{"compound": "Mg-Al-Sn compound Mg6AlSn", "space_group": "P-6m2, #187", "system": "Ag at the Mg position (site 2 of 2), 1 in 18", "method": "r²SCAN", "N(E) within ~0.4 eV of EF [states/eV per atom]": 0.380}
{"compound": "NbTiSrBaO6", "space_group": "F-43m, #216", "method": "PBE", "N(E) within ~0.4 eV of EF [states/eV per atom]": 0.208}
{"compound": "La-Co-Ni-Zn compound LaCo2Ni2Zn", "space_group": "Ama2, #40", "method": "optB88-vdW", "N(E) within ~0.4 eV of EF [states/eV per atom]": 1.051, "DOS spin polarization near EF [%]": -44.37, "maximum spin magnetic moment on a single atom [Bohr magnetons]": 1.019}
{"compound": "titanium molybdenum sulfide TiMoS4", "space_group": "P-6m2, #187", "system": "vanadium at the Mo position, 1 in 4", "method": "GFN1-xTB (tight binding)", "N(E) within ~0.4 eV of EF [states/eV per atom]": 0.674}
{"compound": "tantalum tungsten molybdenum nitride Ta2WMoN4", "space_group": "P-6m2, #187", "system": "neutral antisite Ta on the W sublattice, 32-atom cell", "method": "PBE", "N(E) within ~0.4 eV of EF [states/eV per atom]": 0.313}
{"compound": "Ca-Pb compound CaPb3", "space_group": "Pm-3m, #221", "method": "r²SCAN", "remark": "doubtful", "N(E) within ~0.4 eV of EF [states/eV per atom]": 0.423}
{"compound": "titanium niobium nitride Ti7NbN8", "space_group": "C2/m, #12", "system": "neutral N vacancy (site 4 of 4), 32-atom cell", "method": "PBEsol", "N(E) within ~0.4 eV of EF [states/eV per atom]": 0.419}
{"compound": "barium gallium hydride BaGa2H2", "space_group": "P-3m1, #164", "system": "Al at the Ga position, 1 in 12", "method": "AM05", "N(E) within ~0.4 eV of EF [states/eV per atom]": 0.073}
{"compound": "copper antimonide Cu2Sb", "space_group": "P4/nmm, #129", "system": "neutral N interstitial, 24-atom cell", "method": "PBE", "N(E) within ~0.4 eV of EF [states/eV per atom]": 0.329}
{"compound": "strontium palladium germanide SrPd2Ge2", "space_group": "I4/mmm, #139", "system": "neutral native Sr interstitial, 25-atom cell", "method": "LAK", "N(E) within ~0.4 eV of EF [states/eV per atom]": 0.389}
{"compound": "iridium platinum palladium silicide Ir2PtPdSi4", "space_group": "Pm, #6", "method": "LAK", "N(E) within ~0.4 eV of EF [states/eV per atom]": 0.152}
{"compound": "CaSrC2As4", "space_group": "Pmmm, #47", "method": "r²SCAN", "N(E) within ~0.4 eV of EF [states/eV per atom]": 0.136}